DFT results

Calculations on a sheet of BAs with PBEsol yield an electron affinity of 4.22 eV.
With PBEsol, we obtain for a sheet of Sn3Se4S2 (+2% uniaxial strain in its plane, at right angles to a shortest lattice vector) an electron affinity of 5.37 eV.
Calculations on a sheet of GaSe with LDA yield an electron affinity of 3.86 eV.
With r2SCAN, we obtain for a sheet of InS (+2.4% uniaxial strain along a shortest lattice vector, other dimensions held) an electron affinity of 4.44 eV.
With HSE06, we obtain for a sheet of GeSe (biaxial strain ε$_{∥}$ = +1.5%) an electron affinity of 3.37 eV.
With HSE06, we obtain for a sheet of SnSc$_{2}$Se$_{2}$Te$_{2}$ (remark: doubtful) an electron affinity of 4.80 eV.
With HSE06@PBE, we obtain for a sheet of AsP (biaxial strain ε$_{∥}$ = -0.75%) an electron affinity of 3.69 eV.
With LAK, we obtain for a sheet of MoSeTe (uniaxial strain of -3% parallel to the shortest primitive vector) (remark: doubtful) an electron affinity of 3.27 eV.
With PBE, we obtain for a sheet of CdMnCl$_{4}$ (uniaxially strained in-plane by +1%, normal to a shortest lattice vector) an electron affinity of 4.25 eV.
With HSE06@PBE, we obtain for a sheet of WMoS$_{4}$ (biaxial strain ε$_{∥}$ = +4%) an electron affinity of 4.37 eV.
With LDA, we obtain for a sheet of CaSnO2 an electron affinity of 2.21 eV.
With HSE06@PBE, we obtain for a sheet of GeSb$_{2}$SeTe$_{3}$ (biaxial strain ε$_{∥}$ = -0.5%) (remark: doubtful) an electron affinity of 4.12 eV.
Calculations on a 2D slab of GeBiSbTe4 (+2% uniaxial strain in its plane, at right angles to a shortest lattice vector, other dimensions held) with PBEsol (remark: doubtful) yield an electron affinity of 5.13 eV.
Calculations on a sheet of GeBi$_{2}$Te$_{4}$ (uniaxial strain of -1% parallel to the shortest primitive vector) with WC (remark: doubtful) yield an electron affinity of 4.33 eV.
Calculations on a sheet of CdZnCl$_{4}$ (biaxial strain ε$_{∥}$ = +1.2%) with LDA yield an electron affinity of 4.02 eV.
With SCAN, we obtain for a sheet of TiSn2S3Se3 (+1% uniaxial strain along a shortest lattice vector, other dimensions held) (remark: doubtful) an electron affinity of 6.07 eV.
Calculations on a sheet of La$_{2}$O$_{2}$Sb$_{2}$Se$_{3}$S with PBE (remark: doubtful) yield an electron affinity of 4.69 eV.
Calculations on a sheet of Sb$_{2}$S$_{3}$ (biaxial strain ε$_{∥}$ = +1.5%) with PBE yield an electron affinity of 4.26 eV.
Calculations on a sheet of In$_{4}$Se$_{3}$S with HSE06@PBE (remark: doubtful) yield an electron affinity of 4.22 eV.
Calculations on a sheet of WSeS with r2SCAN+SOC (remark: doubtful) yield an electron affinity of 3.52 eV.
Calculations on a sheet of InSbSeTe2 (on the lattice of BiSbSeTe2) with r2SCAN (remark: doubtful) yield an electron affinity of 4.36 eV.
With PBE, we obtain for a sheet of ScTeCl an electron affinity of 4.87 eV.
Calculations on a sheet of ZrPtS$_{4}$ (uniaxially strained by +1.6% along a shortest lattice vector, transverse dimensions unchanged) with revPBE yield an electron affinity of 5.19 eV.
Calculations on a sheet of HfSnSeS$_{3}$ (uniaxial strain of +2% parallel to the shortest primitive vector) with HSE06 yield an electron affinity of 6.02 eV.